triclinic Na4CrO4 in P-1 was studied in r2SCAN+U, where its m(Cr) equals 1.51 μ_B.
Within DFT-r2SCAN, monoclinic Na2RuOsO6 in P2_1/c is found to have a m(Ru) of 1.16 μ_B and a m(Os) of -0.96 μ_B.
Within DFT-r2SCAN, ZrNb2Mn3 in P4/mmm is found to have a m(Zr) of -0.66 μ_B and a m(Nb) of -1.02 μ_B.
triclinic EuPd(IO3)4 in P1 was studied in DFT-r2SCAN, where its m(Eu) equals 6.55 μ_B and its m(Pd) equals 0.16 μ_B.